[r2SCAN+rVV10] amorphous Al2O3 with 7.2 F per nm², reaction Al(acac)2* + F* + Sn(acac)2(g) → Al(acac)3* + SnF(acac)(g) at a top Al atom (originally bonded to 2 O and 2 F), 1.11 nm² cell (remark: not checked against measurements; a state may be metastable; crowded by its periodic images; one patch of a glass that a learned potential made; the surface is metastable, as it has a lower form): ΔE of ligand uptake = 0.35 eV
[r2SCAN+rVV10] clean Ru(0001), reaction [C5H5N]* + Ru(PhEt)(Et-chd) → [C5H5N]Ru(PhEt)* + Et-chd (Ru(PhEt)(Et-chd) = (1-ethyl-1,4-cyclohexadiene)(ethylbenzene)ruthenium) at a full inhibitor layer of pyridine (bound by pyridine → pyridine*; 2.5 per nm²), 1.57 nm² periodic slab model (remark: not checked against measurements; from a constrained structure, not a true saddle): ETS − E(separated reactants) = 0.97 eV, energy barrier with respect to the adsorbed state = 2.02 eV
[PBE0-D3(BJ)//ωB97X-D3(BJ)] the gas-phase dissociative ionization e⁻ + ZrHCl3 → ZrCl3⁺ + H + 2 e⁻ (remark: not checked against measurements): thermochemical onset at 0 K = 10.61 eV
[r2SCAN+rVV10] a bilayer of MoSSe (S-Mo-Se from the bottom) in AbA BaB stacking, sites lettered from the bottom, anions in capitals (remark: not checked against measurements): electrostatic potential step Δφ across the slab (vacuum above minus below) = 1395.8 mV, interlayer electron transfer (bottom to top) = 2.69 ×10¹² cm⁻²
[transition-state theory on r2SCAN+rVV10] clean Mo(110), reaction SiH2(NEt2)2 → SiH(NEt2)2* + H* (SiH2(NEt2)2 = bis(diethylamino)silane) at a full inhibitor layer of aniline (bound by aniline → C6H6N* + ½ H2; 2.6 per nm²), less one molecule per cell,, at a gas pressure of 10 Pa, in a 1.54 nm² simulation cell (remark: not checked against measurements; assumes that the H is carried off; with estimated vibrations): log10(r_net / s⁻¹) per site at 150 °C, competing reactions neglected = 4.3, log10(r_net / s⁻¹) per site at 250 °C, competing reactions neglected = 4.2, log10(r_net / s⁻¹) per site at 350 °C, competing reactions neglected = 4.2
[rev-vdW-DF2] SiHN(C(CH3)(NCH3))(CH3) surface species on rhodium (111) (remark: this method missed its lab check; some starts fell apart, so it may be short-lived): formation energy ΔEf with respect to gaseous CH4, NH3, SiH4 and H2 = 1.22 eV
[ωB97M-V//ωB97X-D3(BJ)] the gas-phase dissociative ionization e⁻ + Ni(CO)2(N2) → Ni(CO)(N2) + CO⁺ + 2 e⁻ (remark: not checked against measurements): thermochemical onset at 0 K = 15.40 eV
[DFT-HSE06] interstitial O in amorphous In-Ga-Zn oxide (In:Ga:Zn = 3:2:1), at a site where it rests at charge 0 as a peroxide ion, with O bonded to Ga at 1.94 Å, Ga at 2.00 Å, and O bonded to Zn at 1.97 Å, Zn at 2.35 Å, Fermi level at the conduction band minimum, against ½O2 (remark: a learned potential made the glass; not checked against measurements, and a related check on crystals missed; a single hole may be bound too weakly; one site in one model): formation energy in charge state -1 = 0.50 eV
[r2SCAN+rVV10] WF6 on fluorinated m-HfO2(001) (7.6 bridging F/nm²), coverage 0.95 × 10¹⁴ cm⁻², molecular state (remark: not checked against measurements; one of several forms of this termination; the surface is metastable, as it has a lower form): binding energy to the surface (negative if bound) = -1.55 eV
[ωB97M-V//ωB97X-D3(BJ)] the gas-phase dissociation SiEt(NMe2)⁻ → SiEt⁻ + NMe2 (remark: not checked against measurements; more diffuse functions might bind the anion more; the ion is at best metastable): 0 K dissociation energy = 3.10 eV
[LAK on r2SCAN geometries] amorphous In-Ga-Zn oxide (In:Ga:Zn = 1:4:1), O atom (bonded to 3 Ga; 3.96 Å from the defect) at an O vacancy (charge 0; the missing O was bonded to 1 In and 2 Ga; nearest metals Ga at 1.3 Å, Ga at 1.7 Å, In at 2.5 Å, Ga at 3.1 Å and Ga at 3.4 Å) (remark: such values missed their lab check; a learned potential made the glass): nuclear quadrupole coupling constant C_Q of ¹⁷O = 4.68 MHz
[HSE06 on r2SCAN+rVV10 geometries] tetragonal (P42/nmc) Hf0.5Zr0.5O2 with La on 12.5% of the cation sites, Ti on 6.25% of the cation sites and compensating vacancies on 3.12% of the O sites, stress-free, one quasi-random Hf13Zr13La4Ti2O62 cell (remark: not checked against measurements; the tetragonal cell is distorted, and is tetragonal only on average): energy of the highest filled state with respect to the polar Pca2_1 phase's, with the anions as the alignment reference = -0.03 eV, CBM position referenced to the CBM of the polar Pca21 phase, using anion alignment = 0.41 eV
[B2GP-PLYP-D3(BJ)//ωB97X-D3(BJ)] loss of F⁻ from HfF2 on gas-phase electron attachment to leave neutral HfF (remark: not checked against measurements; the spin-orbit correction may lower a closed shell slightly too much): thermochemical onset at 0 K = 3.40 eV
[transition-state theory on optB88-vdW//r2SCAN+rVV10] amorphous InGaZnO4 surface with an OH density of 6.9 nm⁻², Mo(CO)6 adsorbed, 1.16 nm² periodic slab model (remark: not checked against measurements; one patch of a glass that a learned potential made; the slab has a lower form): Arrhenius Ea for molecular desorption at 250 °C = 0.80 eV, common logarithm of k_des in s⁻¹ for the molecularly adsorbed species leaving intact at 150 °C = 7.5, common logarithm of k_des in s⁻¹ for the molecularly adsorbed species leaving intact at 250 °C = 9.3, common logarithm of k_des in s⁻¹ for the molecularly adsorbed species leaving intact at 350 °C = 10.5, common logarithm of k_des in s⁻¹ for the molecularly adsorbed species leaving intact at 450 °C = 11.4
[B2GP-PLYP-D3(BJ)//ωB97X-D3(BJ)] the gas-phase dissociative electron attachment e⁻ + YCl2(SH) → YCl2 + SH⁻ (remark: not checked against measurements): thermochemical onset at 0 K = 1.79 eV
[harmonic transition-state theory on rev-vdW-DF2] reaction ring-C6* → chain-C6* on Ru/Si-terminated CsCl-type RuSi(110), chain-C6: a chain of bare carbon atoms, ring-C6: a ring of bare carbon atoms (remark: this method missed its lab check on barriers; the surface itself rearranges): log10 of the forward rate constant in s⁻¹ at 200 °C = -2.5, log10 of the forward rate constant in s⁻¹ at 300 °C = 0.3, log10 of the forward rate constant in s⁻¹ at 400 °C = 2.3
[transition-state theory on ωB97M-V//r2SCAN+rVV10] amorphous TiO2 surface with an OH density of 4.1 nm⁻², HfCl4 adsorbed on a full inhibitor layer of acetic acid (bound by AcOH + OH* → C2H3O2* + H2O; 4.1 per nm²), 1.46 nm² periodic slab model (remark: not checked against measurements; one patch of a glass that a learned potential made; with estimated vibrations): Arrhenius Ea for molecular desorption at 250 °C = 1.26 eV
[PBE0-D3(BJ)//ωB97X-D3(BJ)] gas-phase dissociative electron attachment e⁻ + GeMe(OH) → GeMe + OH⁻ (remark: not checked against measurements): thermochemical onset at 0 K = 2.69 eV
[HISS] interstitial H near the interface of pseudomorphic Ge on Si(001), 2.7 Å into the Si from interface 1, bonded to 1 Ge + 1 Si at charge +1, bonded to 1 Si at charge -1, Fermi level at the VBM of Ge, against H2 molecules (remark: one site in one model; not checked against measurements): defect formation energy in charge state 0 = 1.90 eV, defect formation energy in charge state -1 = 1.60 eV
[transition-state theory on HSE06-D3(BJ)//r2SCAN+rVV10] α-AlF3(01-12) with one added AlF3 unit, ligand transfer F* + BBr3 → Br* + BFBr2, which hands Br to the added Al atom (originally bonded to 5 F), 1.92 nm² cell (remark: r2SCAN+rVV10 missed its lab check on barriers; the barrier may be largely the molecule's release from another site): log10 of the pseudo-first-order rate constant in s⁻¹ per free site, from the gas at 1 Torr and 150 °C = -2.1, log10 of the pseudo-first-order rate constant in s⁻¹ per free site, from the gas at 1 Torr and 250 °C = -1.7, log10 of the pseudo-first-order rate constant in s⁻¹ per free site, from the gas at 1 Torr and 350 °C = -1.3, log10 of the kinetic constant in s⁻¹ for the adsorbed molecule passing over the barrier at 150 °C = 1.6, log10 of the kinetic constant in s⁻¹ for the adsorbed molecule passing over the barrier at 250 °C = 3.6, log10 of the kinetic constant in s⁻¹ for the adsorbed molecule passing over the barrier at 350 °C = 4.9
[binary-encounter-Bethe (BEB) theory on Hartree-Fock orbitals with an ωB97M-V threshold] gaseous Zn(SiMe3)2, name: bis(trimethylsilyl)zinc (remark: not checked against measurements): σ_max (total electron-impact ionization) = 27.8 Å², electron energy at the ionization cross section maximum = 68 eV
[DD-r2SCAN] β-Si3N4, N self-interstitial (N_i), overall spin moment 1 μB when the defect charge is +2, 0 μB when it is +1: total mass-weighted distortion ΔQ (+2/+1) = 3.17 amu^½ Å, largest single-atom relaxation between charge states +2 and +1 = 0.36 Å
[r2SCAN+rVV10//rev-vdW-DF2] the reaction cyclo[CCHCHCHCHCH]* → cyclo[CCCHCHCHCH]* + H* on Mo/Si-terminated tetragonal MoSi2(110) (remark: not checked against measurements): reaction energy relative to isolated adsorbed species, without coadsorbate interactions = -0.21 eV
[r2SCAN+rVV10] pyridine adsorbed on Ge(100)-(2×1), with one H on each dimer atom, coverage 0.78 per nm², intact: Q_Bader(adsorbate), net = 0.00 e, adsorbate-induced shift of the vacuum level = -0.73 eV